r2SCAN+rVV10 run on PuGaIn2I6 in R3 finished: conduction-band density-of-states effective mass = 7.8 mₑ, effective density of states in the conduction band at 300 K = 5.5e+20 per cm³, energy separation to the next conduction band of the same spin = 0.00 eV, m_h* = 1.1 mₑ, density-of-states mass m_d* for holes = 1.0 mₑ, hole effective density of states (Nv) at 300 K = 2.6e+19 per cm³
r2SCAN+rVV10 run on AlNaCs2As2 in Ibam finished: conduction-band density-of-states effective mass = 0.66 mₑ, effective density of states in the conduction band at 300 K = 1.3e+19 per cm³, ΔE to next CB = 0.09 eV, m_h* = 2.1 mₑ, density-of-states mass m_d* for holes = 3.7 mₑ, hole effective density of states (Nv) at 300 K = 1.8e+20 per cm³
r²SCAN run on Tl2MgSe2O6 in R-3m finished: conduction-band density-of-states effective mass = 7.8 mₑ, effective density of states in the conduction band at 300 K = 5.4e+20 per cm³, ΔE to next CB = 0.05 eV, m_h* = 1.4 mₑ, density-of-states mass m_d* for holes = 1.7 mₑ, hole effective density of states (Nv) at 300 K = 5.7e+19 per cm³
r2SCAN+rVV10 run on GdBiI6 in C2 finished: conduction-band density-of-states effective mass = 31 mₑ, effective density of states in the conduction band at 300 K = 4.4e+21 per cm³, energy separation to the next conduction band of the same spin = 0.00 eV, ΔE from CBM to opposite-spin CBM = 0.47 eV, m_h* = 1.7 mₑ, effective mass of holes within the layers = 1.8 mₑ